With r²SCAN, we obtain for Pb6AgZnLa10 (#162) (remark: doubtful: the cell and its end members may not have kept one structure) an energy of mixing from La5ZnPb3 and La5AgPb3 in the P63/mcm structure of 2.482 meV/atom.

Calculations on Ni substituting for In in a sheet of InGaTe2 (1 in 9) with r²SCAN (remark: doubtful) yield a substitution energy of 1.8 eV.

With PET-OMat-S (machine-learned potential), we obtain for the (100) surface of TiAl2 (Pmmn) (4.6 Å film) a surface energy of 1.4 J/m2.

Calculations on the (100) face of Pd2HfSi2 (#139) (5.8 Å film) with WC yield a calculated band gap of 0.0 eV.

With HISS, we obtain for the (001) face of lacunar spinel GaV4Se8 (#216) (10.0 Å film) (remark: doubtful: this k-mesh is coarse for a metal) an ionization energy of 6.6 eV.

With r²SCAN, we obtain for the (100) face of CdLiPSe4 (#82) (6.2 Å film) a surface energy of 0.2 J/m2.

With HISS, we obtain for the (11-20) face of InAuZr (#186) (11.4 Å film) (remark: doubtful: it includes the strain energy of another functional's geometry) a surface energy of 1.8 J/m2.

With HSE, we obtain for a neutral Ti vacancy (site 1 of 2) in Ti4Zr2C5 (R-3m) (33-atom cell) a density of states within about 0.4 eV of the Fermi level of 0.319 states/eV per atom.